First-principles data

## tetragonal Th2Au (I4/mcm)
r²SCAN results
resistivity at 300 K of a square wire 8 nm wide in r2SCAN: 60.8 μΩ cm